zinc-blende SiGe, Cu dopant on a Si site, an ordered alloy, charge -2, spin 1/2, about Cs symmetry, nucleus: Ge with 1 Cu at 2.32 Å and 3 Si at 2.37 to 2.42 Å, 3.72 Å from the atom with the most spin, mean of 2 alike / HSE (remark: the isotropic part lacks core polarization) / principal ⁷³Ge hyperfine value (smallest in size) -23.4 MHz / principal ⁷³Ge hyperfine value (middle in size) -24.2 MHz / principal ⁷³Ge hyperfine value (largest in size) -33.1 MHz